DFT results

compound, case, method, remark, principal ⁶⁹Ga hyperfine value (smallest in size) [MHz], principal ⁶⁹Ga hyperfine value (middle in size) [MHz], principal ⁶⁹Ga hyperfine value (largest in size) [MHz]
GaN, "Mn_Ga–V_N complex, charge +3, spin 2, about Cs symmetry, nucleus: Ga with 4 N at 1.93 to 1.99 Å, 3.12 Å from the atom with the most spin, mean of 2 alike", HSE06, the isotropic part lacks core polarization, 14.4, 14.8, 18.1